{"formula": "hydroxylated rutile SnO2(110), with 4.7 terminal OH and 4.7 bridging OH per nm², after adsorbing 3.1 HCl per nm²", "case": "1.29 nm² cell", "xc": "HSE06//r2SCAN+rVV10", "remark": "sensitive to the slab's thickness", "shift of the vacuum level from the unmodified surface (against the potential deep in the slab) [eV]": 0.50}
{"formula": "O vacancy near the interface of monoclinic HfO2(001) on amorphous SiO2", "case": "1.7 Å into the monoclinic HfO2 from interface 2, at a site bonded to 3 Hf", "xc": "HSE06", "remark": "one site in one model; a metastable level; this method missed its lab check", "transition level above valence band of amorphous SiO2 (-1/-2) [eV]": 6.15, "transition level below conduction band of amorphous SiO2 (-1/-2) [eV]": 1.32}
{"formula": "tetragonal Al3Zr", "sg": "I4/mmm", "case": "Mg_Al, the 4c Al site, D023 structure", "xc": "LAK + defect scattering theory", "remark": "not checked against measurements", "residual resistivity in the dilute limit (averaged over directions) [μΩ cm per at.%]": 2.77}
{"formula": "Pd/Si-terminated Fe2P-type Pd2Si(0001) with one adsorbed H atom per cell", "case": "cut with its top layer 1.75 Å above the next (Pd/Si) layer, termination variant 1, 145 Å² surface cell", "xc": "r2SCAN", "mean Pd-H bond length between added atoms and the substrate [Å]": 1.92}
{"formula": "cubic Rh", "sg": "Fm-3m", "case": "C_i, most stable site, C next to 6 Rh, C taken from CH4 with release of H2", "xc": "RPBE on rescaled r2SCAN geometries", "remark": "the same calculation in r2SCAN missed its lab check on heats of solution", "solution energy (without zero-point energy) [eV]": 2.22, "solution energy (with zero-point energy from r2SCAN) [eV]": 1.67}
{"formula": "hydroxylated monoclinic HfO2(001), with 7.6 bridging OH per nm², after adsorbing 3.8 HCl per nm²", "case": "removal of one surface atom as H2O(g), 1.05 nm² cell", "xc": "HSE06//r2SCAN+rVV10", "remark": "not checked against measurements; an upper bound", "removal energy (at the easiest site found, with any ligands taken from the surface) [eV]": 1.27}
{"formula": "non-crystalline Al2O3 with 7.2 surface OH groups per square nanometer", "case": "MoCl5 adsorbed on a full inhibitor layer of hexafluoroacetylacetone (enol) (bound by Hhfac + OH* → C5HO2F6* + H2O; 2.7 per nm²), 1.11 nm² cell", "xc": "transition-state theory on optB88-vdW//r2SCAN+rVV10", "remark": "not checked against measurements; one patch of a glass that a learned potential made; the slab has a lower form; with estimated vibrations", "log10 of the rate constant of molecular desorption in s⁻¹ (250 °C)": 11.7, "log10 of the rate constant of molecular desorption in s⁻¹ (400 °C)": 12.8}
{"formula": "gas-phase reaction GeCl4 + HI → GeCl3I + HCl", "xc": "transition-state theory with Eckart tunneling on CCSD(T)//ωB97X-D3(BJ)", "remark": "the same calculation in ωB97M-V missed its lab check on rates; its basis overbinds saddles with such heavy atoms, so the barrier is probably too low", "log10 of the rate constant in cm³ molecule⁻¹ s⁻¹ (100 °C, high-pressure limit)": -33.7, "log10 of the rate constant in cm³ molecule⁻¹ s⁻¹ (200 °C, high-pressure limit)": -29.3, "log10 of the rate constant in cm³ molecule⁻¹ s⁻¹ (300 °C, high-pressure limit)": -26.4, "log10 of the rate constant in cm³ molecule⁻¹ s⁻¹ (400 °C, high-pressure limit)": -24.3}
{"formula": "gaseous Mg(OH)(OiPr)⁺", "case": "doublet, cation of: hydroxo(isopropoxo)magnesium", "xc": "ωB97X-D3(BJ)", "shortest Mg-O distance (center to ligand) [Å]": 1.723, "longest Mg-O distance (center to ligand) [Å]": 1.920, "O-Mg-O angle [degrees]": 176}
{"formula": "gas-phase dissociative electron attachment e⁻ + SiCl2(NEtMe) → SiCl2⁻ + NEtMe", "xc": "PBE0-D3(BJ)//ωB97X-D3(BJ)", "remark": "not checked against measurements", "thermochemical threshold energy at 0 K [eV]": 1.00}
{"formula": "zincblende GaAs", "sg": "F-43m", "case": "Ba_Ga, charge -1, Ba relaxed off the site, no free-carrier scattering", "xc": "HSE06 (partly with r2SCAN force constants) + T-matrix and Boltzmann transport", "remark": "the same calculation in r2SCAN missed its lab check on dopants that give free carriers; the defect's scattering is probably a little low; from a small supercell, whose images affect the defect strongly; rough, as an atom is too loosely held to be harmonic", "lattice thermal conductivity at 300 K (1e17 defects/cm³) [W/(m K)]": 45.9, "lattice thermal conductivity at 300 K (1e18 defects/cm³) [W/(m K)]": 43.7, "lattice thermal conductivity at 300 K (1e19 defects/cm³) [W/(m K)]": 33.4, "lattice thermal conductivity at 300 K (1e20 defects/cm³) [W/(m K)]": 15.0, "lattice thermal conductivity at 300 K (1e21 defects/cm³) [W/(m K)]": 4.22}
{"formula": "Al(C2H5)F adsorbed on NiAl(110) exposing both Al and Ni atoms", "xc": "r2SCAN+rVV10//rev-vdW-DF2", "remark": "the same calculation in rev-vdW-DF2 missed its lab check", "formation energy (against Al(s), CH4(g), HF(g) and H2(g)) [eV]": -1.45}
{"formula": "zinc-blende InP", "sg": "F-43m", "case": "Ta on In's site, charge +2, no free-carrier scattering, 1e20 defects/cm³", "xc": "HSE06 (partly with r2SCAN force constants) + T-matrix and Boltzmann transport", "remark": "the same calculation in r2SCAN missed its lab check on dopants that give free carriers; the defect's scattering is probably a little low; from a small supercell, whose images affect the defect strongly", "lattice thermal conductivity at 200 K [W/(m K)]": 33.8, "lattice thermal conductivity at 400 K [W/(m K)]": 20.1, "lattice thermal conductivity at 600 K [W/(m K)]": 14.6}
{"formula": "non-crystalline SiO2 with 4.1 surface OH groups per square nanometer", "case": "pentakis(dimethylamido)tantalum adsorbed on a full inhibitor layer of bis(dimethylamino)dimethylsilane (bound by SiMe2(NMe2)2 + H* → SiC4H12N* + C2H7N; 2.1 per nm²), 1.45 nm² cell", "xc": "transition-state theory on optB88-vdW//r2SCAN+rVV10", "remark": "not checked against measurements; one patch of a glass that a learned potential made; the slab has a lower form; with estimated vibrations", "Arrhenius activation energy of molecular desorption (250 °C) [eV]": 1.03, "log10 of the rate constant of molecular desorption in s⁻¹ (150 °C)": 7.3, "log10 of the rate constant of molecular desorption in s⁻¹ (250 °C)": 9.7, "log10 of the rate constant of molecular desorption in s⁻¹ (350 °C)": 11.3}
{"formula": "amorphous InGaZnO_x (In/Ga/Zn molar ratio 2/2/1)", "case": "In atom (bonded to 5 O and 1 H; to 5 O without the defect; 2.30 Å from the defect) at interstitial H (charge -1; as H on metal; nearest metals Zn at 1.6 Å, In at 2.3 Å, In at 2.6 Å, Ga at 3.4 Å and In at 3.6 Å)", "xc": "r2SCAN", "remark": "not checked against measurements; a learned potential made the glass; usually not the lowest form at this charge; without the cell's charged background, about 0.2 eV higher per unit of positive charge; with the core hole its sign may differ", "initial-state In 1s binding-energy shift (relative to its element's mean in the defect-free film) [eV]": 0.40, "initial-state In 1s binding-energy shift (relative to the same atom without the defect) [eV]": -0.08}
{"formula": "HfSi2", "sg": "Cmcm", "case": "interstitial Si", "xc": "PBEsol", "remark": "the same calculation in r2SCAN missed its lab check on diffusion in compounds", "migration barrier (along a) [eV]": 0.81, "activation energy of diffusion, formation plus migration (along a, stoichiometric crystal at 300 °C) [eV]": 4.30, "migration barrier (along b) [eV]": 1.34, "activation energy of diffusion, formation plus migration (along b, stoichiometric crystal at 300 °C) [eV]": 4.83, "migration barrier (along c) [eV]": 0.87, "activation energy of diffusion, formation plus migration (along c, stoichiometric crystal at 300 °C) [eV]": 4.36}